Computed values

Crystal, Functional, Remark, Result
adsorbate reaction BI* + H* ⟶ HI* + B* on the (321) surface of molybdenum, harmonic transition-state theory on RPBE//rev-vdW-DF2, "only an estimate, as no saddle converged", "log10 of the forward rate constant in s⁻¹ (200 °C, per site at unit coverages) 2.4; log10 of the forward rate constant in s⁻¹ (300 °C, per site at unit coverages) 4.4; log10 of the forward rate constant in s⁻¹ (400 °C, per site at unit coverages) 5.8"
step in which adsorbed CH2C(O)CHCCHC and adsorbed O react to give adsorbed CHC(O)CHCCHC and adsorbed OH on Ru(0001), harmonic transition-state theory on r2SCAN+rVV10//rev-vdW-DF2, the same calculation in rev-vdW-DF2 missed its lab check on barriers, "log10 of the forward rate constant in s⁻¹ (200 °C, per site at unit coverages) -7.1; log10 of the forward rate constant in s⁻¹ (300 °C, per site at unit coverages) -3.5; log10 of the forward rate constant in s⁻¹ (400 °C, per site at unit coverages) -1.0; log10 of the backward rate constant in s⁻¹ (300 °C, per site at unit coverages) 4.5"